Computed values

InGaZnO4 in a low-density amorphous state at 5.24 g/cm³, O atom (neighbours Ga at 1.84 Å (which has 4 O), In at 2.11 Å (5 O), In at 2.12 Å (4 O); 2.98 Å from the defect) at an O vacancy (charge +2; the missing O was bonded to 2 In and 2 Zn; nearest metals Zn at 2.3 Å, In at 2.5 Å, Zn at 3.1 Å, Ga at 3.3 Å and In at 3.3 Å), 1 eV broadening, energy scale calibrated to ZnO's measured peak by r2SCAN with half a core hole (remark: not checked against measurements; a learned potential made the glass) -> absolute height of the 1st of 3 peaks in the oxygen K-edge absorption spectrum 0.77 Mb, peak absorption cross section at the oxygen K edge (2nd peak out of 3) 1.19 Mb, maximum cross-section of the 3rd of 3 peaks in the O K-edge absorption spectrum 0.39 Mb